Computed values

[HSE06 hybrid DFT] diamond cubic Si (space group Fd-3m, cubic), pair made of a gold substitutional and a boron substitutional, charge 0, spin 1, about C1 symmetry, nucleus: Au with 1 B at 2.27 Å and 3 Si at 2.47 to 2.49 Å, part of the defect, 2.27 Å from the atom with the most spin (remark: the ground state is unsure): net spin on the atom (in its Voronoi cell) = 0.313 electrons, net s spin on the atom (in its PAW sphere) = 0.008 electrons, net p spin on the atom (in its PAW sphere) = 0.152 electrons, net d spin on the atom (in its PAW sphere) = 0.058 electrons